Calculated properties

* gaseous MnH(CO)2, name: dicarbonylhydridomanganese: G0W0@ωB97X-D3(BJ)//ωB97X-D3(BJ) (remark: not checked against measurements; a ground state's spin is unsure) negative of the energy of occupied level 7 relative to vacuum, counted from the highest, degenerate levels grouped 11.2 eV, negative of the energy of occupied level 8 relative to vacuum, counted from the highest, degenerate levels grouped 15.0 eV, negative of the energy of occupied level 9 relative to vacuum, counted from the highest, degenerate levels grouped 15.4 eV, negative of the energy of occupied level 10 relative to vacuum, counted from the highest, degenerate levels grouped 16.2 eV, negative of the energy of occupied level 11 relative to vacuum, counted from the highest, degenerate levels grouped 16.2 eV, negative of the energy of occupied level 12 relative to vacuum, counted from the highest, degenerate levels grouped 16.6 eV
* gaseous S(O)H, name: hydridooxosulfur: G0W0@ωB97X-D3(BJ)//ωB97X-D3(BJ) (remark: not checked against measurements) negative of the energy of occupied level 7 relative to vacuum, counted from the highest, degenerate levels grouped 16.3 eV, negative of the energy of occupied level 8 relative to vacuum, counted from the highest, degenerate levels grouped 16.7 eV, negative of the energy of occupied level 9 relative to vacuum, counted from the highest, degenerate levels grouped 22.0 eV, negative of the energy of occupied level 10 relative to vacuum, counted from the highest, degenerate levels grouped 22.9 eV, negative of the energy of occupied level 11 relative to vacuum, counted from the highest, degenerate levels grouped 31.8 eV, negative of the energy of occupied level 12 relative to vacuum, counted from the highest, degenerate levels grouped 32.7 eV
* gaseous Zr(NH2)3(NMe2), name: triamido(dimethylamido)zirconium: G0W0@ωB97X-D3(BJ)//ωB97X-D3(BJ) (remark: not checked against measurements) negative of the energy of occupied level 7 relative to vacuum, counted from the highest, degenerate levels grouped 13.0 eV, negative of the energy of occupied level 8 relative to vacuum, counted from the highest, degenerate levels grouped 13.8 eV, negative of the energy of occupied level 9 relative to vacuum, counted from the highest, degenerate levels grouped 15.0 eV, negative of the energy of occupied level 10 relative to vacuum, counted from the highest, degenerate levels grouped 15.5 eV, negative of the energy of occupied level 11 relative to vacuum, counted from the highest, degenerate levels grouped 15.5 eV, negative of the energy of occupied level 12 relative to vacuum, counted from the highest, degenerate levels grouped 15.6 eV
* gaseous NHBr, name: bromohydridonitrogen: G0W0@ωB97X-D3(BJ)//ωB97X-D3(BJ) (remark: not checked against measurements) negative of the energy of occupied level 7 relative to vacuum, counted from the highest, degenerate levels grouped 15.8 eV, negative of the energy of occupied level 8 relative to vacuum, counted from the highest, degenerate levels grouped 16.2 eV, negative of the energy of occupied level 9 relative to vacuum, counted from the highest, degenerate levels grouped 22.8 eV, negative of the energy of occupied level 10 relative to vacuum, counted from the highest, degenerate levels grouped 23.6 eV, negative of the energy of occupied level 11 relative to vacuum, counted from the highest, degenerate levels grouped 27.8 eV, negative of the energy of occupied level 12 relative to vacuum, counted from the highest, degenerate levels grouped 28.7 eV
* gaseous YH(NHMe)2, name: hydridobis(methylamido)yttrium: G0W0@ωB97X-D3(BJ)//ωB97X-D3(BJ) (remark: not checked against measurements) negative of the energy of occupied level 7 relative to vacuum, counted from the highest, degenerate levels grouped 15.4 eV, negative of the energy of occupied level 8 relative to vacuum, counted from the highest, degenerate levels grouped 15.8 eV, negative of the energy of occupied level 9 relative to vacuum, counted from the highest, degenerate levels grouped 21.0 eV, negative of the energy of occupied level 10 relative to vacuum, counted from the highest, degenerate levels grouped 26.0 eV, negative of the energy of occupied level 11 relative to vacuum, counted from the highest, degenerate levels grouped 31.8 eV
* gaseous SiPhF3, name: trifluoro(phenyl)silane: G0W0@ωB97X-D3(BJ)//ωB97X-D3(BJ) negative of the energy of occupied level 7 relative to vacuum, counted from the highest, degenerate levels grouped 15.4 eV, negative of the energy of occupied level 8 relative to vacuum, counted from the highest, degenerate levels grouped 15.8 eV, negative of the energy of occupied level 9 relative to vacuum, counted from the highest, degenerate levels grouped 16.1 eV, negative of the energy of occupied level 10 relative to vacuum, counted from the highest, degenerate levels grouped 16.3 eV, negative of the energy of occupied level 11 relative to vacuum, counted from the highest, degenerate levels grouped 16.3 eV, negative of the energy of occupied level 12 relative to vacuum, counted from the highest, degenerate levels grouped 17.0 eV
* gaseous ZrF4(NCMe), name: (acetonitrile)tetrafluorozirconium: G0W0@ωB97X-D3(BJ)//ωB97X-D3(BJ) (remark: not checked against measurements) negative of the energy of occupied level 7 relative to vacuum, counted from the highest, degenerate levels grouped 16.5 eV, negative of the energy of occupied level 8 relative to vacuum, counted from the highest, degenerate levels grouped 17.4 eV, negative of the energy of occupied level 9 relative to vacuum, counted from the highest, degenerate levels grouped 18.9 eV, negative of the energy of occupied level 10 relative to vacuum, counted from the highest, degenerate levels grouped 26.4 eV, negative of the energy of occupied level 11 relative to vacuum, counted from the highest, degenerate levels grouped 30.3 eV, negative of the energy of occupied level 12 relative to vacuum, counted from the highest, degenerate levels grouped 34.2 eV
* gaseous TaF5(NCMe), name: (acetonitrile)pentafluorotantalum: G0W0@ωB97X-D3(BJ)//ωB97X-D3(BJ) (remark: not checked against measurements) negative of the energy of occupied level 7 relative to vacuum, counted from the highest, degenerate levels grouped 16.3 eV, negative of the energy of occupied level 8 relative to vacuum, counted from the highest, degenerate levels grouped 16.8 eV, negative of the energy of occupied level 9 relative to vacuum, counted from the highest, degenerate levels grouped 17.6 eV, negative of the energy of occupied level 10 relative to vacuum, counted from the highest, degenerate levels grouped 17.6 eV, negative of the energy of occupied level 11 relative to vacuum, counted from the highest, degenerate levels grouped 19.2 eV, negative of the energy of occupied level 12 relative to vacuum, counted from the highest, degenerate levels grouped 26.6 eV